ωB97M-V/SMD//B3LYP-D4 predicts that the third transition state in the aqueous cleavage of the Si-N bond of Si(NH2)F2-NHSiH3 (a cluster model of silicon nitride) by OH⁻ with N(CH3)4⁺ (3 further explicit waters, etchant at 1 mol/L, its parts already together, associative path; at this point: Si-N breaks and H transfer) has a Si(central)–N(leaving) Wiberg index of 0.23, a charge of the central Si in Knizia's intrinsic atomic orbital scheme of 1.91 e and a q$_{IAO}$(leaving N) of -0.97 e. DFT (PBEsol) predicts that the band of the symmetric Ge-H stretch of GeH2 bonded to two Ge (one mode per cell) at the reacting site after the step Ge2H6(g) → Ge2H5* + H* (at the two atoms of one dimer (bare Si and bare Ge)) on clean Si(001)-2×1 (2.4 nm² cell) (remark: not checked against measurements; the product may have lower forms) has an I$_{IR}$ per cell (E ⊥ surface) of 21 km/mol. HSE06 hybrid DFT predicts that Cd$_\text{Ge}$ in diamond-cubic germanium in No. 227 (at the measured lattice, charge -1, spin 1/2, about Cs symmetry, nucleus: Ge with 4 Ge at 2.43 to 2.46 Å, 6.28 Å from the atom with the most spin) (remark: probably depends on the cell's size; sensitive to the k-mesh; the isotropic part lacks core polarization) has an isotropic ⁷³Ge hyperfine constant of -1.81 MHz and an anisotropic ⁷³Ge hyperfine coupling constant b (A∥ = a + 2b) of -1.01 MHz. transition-state theory on r2SCAN+rVV10 gives an isolated Mo adatom on Cu(110) under 3% biaxial compressive strain (remark: not checked against measurements; the adatom is metastable, as it's lower once it enters or rearranges the surface; the adatom is partly embedded, or the surface buckles under it; the prefactor is assumed, and may be tenfold off; only a scale, as the barrier is under 3 kT) a Γ$_{ex}$ per path for adatom exchange with a surface atom at 25 °C of 4e+12 s⁻¹, a Γ$_{ex}$ per path for adatom exchange with a surface atom at 100 °C of 4.6e+12 s⁻¹, a Γ$_{ex}$ per path for adatom exchange with a surface atom at 250 °C of 5.3e+12 s⁻¹ and a Γ$_{ex}$ per path for adatom exchange with a surface atom at 400 °C of 5.8e+12 s⁻¹. r2SCAN ΔSCF on r2SCAN+rVV10 geometries gives a Cl atom (in Cl2Zr; bonded to Zr; one of 2 alike) of the adsorbed product of the step O-H* + O-ZrCl3* → (O)2ZrCl2* + HCl (earlier: ZrCl4 binds at O-H and loses Cl as HCl) on α-Al$_2$O$_3$ (0001) (hydroxylated, bridging OH: 15.3 nm⁻²) (at a coverage of 0.73/nm²) (remark: not checked against measurements; the product may have lower forms) a ΔBE(Cl 2p3/2) vs. Cl bonded to Zr in ZrCl$_4$(g) of -3.42 eV, a Cl 2p3/2 BE shift, initial-state part (reference: Cl bonded to Zr in gas-phase ZrCl$_4$) of -2.69 eV and an electronic relaxation part of the chlorine 2p3/2 XPS shift, referenced to Cl attached to Zr in ZrCl$_4$ vapour of -0.73 eV. rev-vdW-DF2 predicts that He/1H-TaS$_2$ (one He atom, pristine free-standing monolayer) (TS geometry for crossing the membrane) has a pore widening as mean in-plane displacement of the nearest S atoms away from the guest of 0.26 angstrom and a pore widening as mean in-plane displacement of the nearest Ta atoms away from the guest of 0.11 angstrom. transition-state theory on RPBE//r2SCAN+rVV10 gives the reaction O-GaEt2* + H → O-GaEt(CH2CH2)* + H2 (hydrogen abstraction by a radical; following O-H* + GaEt3 → O-GaEt2* + C2H6; the grafted Ga is bonded to one O and one OH of the surface) on α-cristobalite SiO$_2$(101) with a single-silanol surface concentration of 4.9 × 10¹⁴ cm⁻² (in-plane supercell area of 1.63 nm²) (remark: not checked against measurements) a lg(r/s⁻¹) per vacant site for reaction from the gas phase at 100 °C and 1 Torr of 4.7, a lg(r/s⁻¹) per vacant site for reaction from the gas phase at 200 °C and 1 Torr of 4.9, a lg(r/s⁻¹) per vacant site for reaction from the gas phase at 300 °C and 1 Torr of 5.1 and a lg(r/s⁻¹) per vacant site for reaction from the gas phase at 400 °C and 1 Torr of 5.2. r2SCAN meta-GGA predicts that the (H$_\text{i}$ + H$_\text{i}$) complex in zircon (ZrSiO$_4$) (charge 0, C2 symmetry, local vibrational mode: the 2nd highest of 2, mainly a rattling of the whole H2 molecule) has a mode frequency (harmonic) of 1177 1/cm. r2SCAN on r2SCAN+rVV10 geometries predicts that a C atom (bonded to H and 2 C, and to Mo of the surface; C-C 1.44 to 1.45 Å, C-surface Mo 2.61 Å) of intact adsorbed NiCp2 on bare Mo(110) (coverage 0.89 per nm²) (remark: partly dissociated, with a bond stretched by over 18%; at best metastable, as a reacted form is lower) has a ground-state q$_{Bader}$(C) of -0.21 e, a net Bader charge of the core-ionized carbon atom, core-hole charge included of -1.24 e and an adsorbate Bader electron gain in the core-hole state (overstates charge transfer) of 0.84. RPBE//r2SCAN+rVV10 predicts that the ligand transfer Cl* + Al(CH3)3 → CH3* + AlCl(CH3)2, which hands CH3 to the added Co atom (originally bonded to 4 Cl) on CoCl$_2$(10$\bar{1}$4) surface with one added formula unit of CoCl$_2$ (surface area of 1.49 nm² per cell) (remark: not checked against measurements) has a reactant adsorption energy before reaction (negative means binding) of -0.59 eV and a ΔE$_{rxn}$ (separated reactants → separated products) of 0.00 eV. harmonic transition-state theory on optB88-vdW//rev-vdW-DF2 gives the dissociation of adsorbed O$_2$ into 2 O adatoms on Ru(0001) with PF$_3$ preadsorbed at 2.9 nm⁻² (in-plane cell area 1.02 nm²) (remark: the same calculation in rev-vdW-DF2 missed its lab check on clean surfaces' barriers; an adsorbed state may be short-lived; the saddle is mainly another motion than the bond's breaking) a log10(k$_1$/s⁻¹), forward step, T = 200 °C of 10.0, a log10(k$_1$/s⁻¹), forward step, T = 300 °C of 10.5 and a log10(k$_1$/s⁻¹), forward step, T = 400 °C of 10.7. HSE06 on r2SCAN+rVV10 geometries gives Ti-doped polar orthorhombic ZrO$_2$ (Pca2₁) with Ti on 12.5% of cation sites ((001) layer under equibiaxial strain of -2%, one Zr$_{28}$Ti$_4$O$_{64}$ special quasi-random cell, domain-wall-free switching with interchange of spacer and polar sublayers) (remark: not checked against measurements) a barrier height for polarization switching of 42.6 meV per formula unit. HSE06 on r2SCAN geometries gives a Ga atom (neighbours O at 1.81, 1.87 and 1.91 Å; nearest metal Zn at 3.00 Å; 1.74 Å from the defect) with the most spin in its sphere at an O vacancy (charge +1; the missing O was bonded to 2 Ga and 1 Zn; nearest metals Ga at 1.7 Å, Ga at 1.8 Å, Zn at 2.1 Å, Zn at 3.1 Å and Ga at 3.3 Å) in amorphous Ga-Zn oxide (Ga:Zn = 2:1) (remark: a learned potential made the glass; this form is never the stable one in HSE06) an integrated s spin density within the atom's PAW sphere of 0.086 electrons, an atomic p spin population (PAW sphere) of 0.088 electrons and a l = 2 spin population in the atom's PAW augmentation sphere of 0.012 electrons. r2SCAN meta-GGA predicts that Au$_\text{Sn}$ in rutile tin dioxide in No. 136 (charge-state-specific ground-state geometry) (remark: the supercell may bias an open shell's anisotropy; not checked against measurements) has a P$_{min}$ (q = 0), lowest principal value of the elastic dipole tensor P$_{ij}$ (P > 0 for expansion) of -3.6 eV, a median of the three elastic dipole tensor eigenvalues for the defect with charge 0 (positive when the crystal tends to expand) of -0.5 eV and a maximum eigenvalue of the elastic dipole tensor P$_{ij}$ for q = 0 (positive = expansive) of 6.5 eV. r2SCAN with HSE06 band edges gives Au$_\text{i}$ in c-boron nitride (remark: a lower state may be missing; not converged with the cell's size; spin-orbit coupling matters here, and is left out; less sure for a partly filled d or f shell; an unsure finite-size correction; the host's gap may be too narrow; the guest may have taken a host atom's site) a (2+/+) thermodynamic transition level above the valence band edge of 1.18 eV and a (2+/+) thermodynamic transition level below the conduction band edge of 4.61 eV. transition-state theory with Eckart tunneling on ωB97M-V//ωB97X-D3(BJ) predicts that the gas-phase oxidative addition Rh(EtCp) + H2O → RhH(EtCp)(OH) (remark: this method missed its lab check on rates; needs a change of spin, so may be far slower; another path, which needs no crossing of spins, may set the rate; may be far slower at low pressure) has a singlet-channel log₁₀[k$_∞$(100 °C)/(cm³ molecule⁻¹ s⁻¹)] of -19.0, a singlet-channel log₁₀[k$_∞$(200 °C)/(cm³ molecule⁻¹ s⁻¹)] of -18.0, a singlet-channel log₁₀[k$_∞$(300 °C)/(cm³ molecule⁻¹ s⁻¹)] of -17.4 and a singlet-channel log₁₀[k$_∞$(400 °C)/(cm³ molecule⁻¹ s⁻¹)] of -16.8. r2SCAN+rVV10//rev-vdW-DF2 predicts that RhCp(CO)2 adsorbed on Rh(111) precovered with 7.6 CO per nm² (in-plane cell area 1.57 nm²) (remark: the same calculation in rev-vdW-DF2 missed its lab check on clean surfaces; the slab's lower magnetic state isn't used) has a surface binding energy of the adsorbate, E$_b$ (negative if bound) of -3.41 eV. HSE06 hybrid DFT predicts that the (N$_\text{O}$ + O$_\text{N}$) complex in sinoite (disilicon dinitride oxide) (charge-state-specific ground-state geometry) (remark: not checked against measurements) has a formation energy relative to the unstrained crystal at -1.5% hydrostatic volume strain, defect charge 0 of -8 meV, a formation energy relative to the unstrained crystal at +1.5% hydrostatic volume strain, defect charge 0 of 5 meV, a formation enthalpy change of the defect in charge state 0 with -2% equibiaxial strain in the (001) plane of 75 meV, a formation enthalpy change of the defect in charge state 0 with +2% equibiaxial strain in the (001) plane of -101 meV, a change in defect formation energy at -1% strain under uniaxial stress along [100], charge state 0 of 63 meV and a change in defect formation energy at +1% strain under uniaxial stress along [100], charge state 0 of -64 meV. RPBE gives the (N$_\text{S}$ + P$_\text{S}$) complex in 2H-molybdenum disulfide (2H polytype, at the measured lattice, charge 0, C3v symmetry, local vibrational mode: the 2nd highest of 2) (remark: the structure may be metastable in r2SCAN) a mode frequency (harmonic) of 505 1/cm. r2SCAN meta-GGA predicts that an In atom (bonded to 5 O and 1 H; to 6 O without the defect; 2.09 Å from the defect) at an O vacancy holding two H (charge +2; as one H on metal and a hydroxyl; the missing O was bonded to 3 In; nearest metals In at 1.9 Å, In at 2.2 Å, In at 2.7 Å, In at 3.1 Å and In at 3.3 Å) in non-crystalline In-Zn oxide of metal composition In:Zn = 5:1 (remark: such values missed their lab check, which had only other elements; a learned potential made the glass; the sign means little, as η is near 1) has a ¹¹⁵In C_Q of 114 MHz and an asymmetry η$_Q$ of the quadrupole coupling tensor of 0.96. HSE06 hybrid DFT predicts that a germanium vacancy close to the Ge(001)/SiO$_2$ interface (d = 7.7 Å into Ge from interface 1, 4 bonded Ge neighbours) (remark: one site in one model; this method missed its lab check) has an isotropic Ge-73 hyperfine coupling constant of the atom with the largest spin density, charge state +1 of -138.6 MHz. r2SCAN+rVV10 gives the reaction Hf* + 4 Cl* + 3 CH3COOH(g) → Hf vacancy + HfCl(CH3COO)3(g) + 3 HCl(g) at a top Hf atom (originally bonded to 4 O and 3 Cl) on surface-chlorinated monoclinic HfO$_2$($\bar{1}$11) (Cl coverage: 9.2 atoms/nm²) (surface area of 1.31 nm² per cell) (remark: this method missed its lab check on which materials etch; includes the strain of a crowded layer; may include a rearrangement of the surface) an overall reaction energy per removed atom of 1.05 eV. B3LYP-D4/C-PCM gives the second transition state in the aqueous cleavage of the Si-N bond of Si(OPO(OH)2)(OH)2-NHSiH3 (a cluster model of nitride in phosphoric acid) by OH⁻ with N(CH3)4⁺ (3 further explicit waters, etchant at 1 mol/L, its parts already together, associative path; at this point: Si-N breaks) a Si–N_LG distance (LG: leaving group) of 2.477 angstrom and an abs(ν$_{imag}$) of 128 1/cm. r2SCAN-D4//ωB97X-D3(BJ) predicts that dissociative electron capture by AsH$_2$(NiPr$_2$) in the gas phase giving AsH$_2$ + NiPr$_2$⁻ (remark: not checked against measurements) has a reaction threshold energy from thermochemistry at 0 K of 1.25 eV.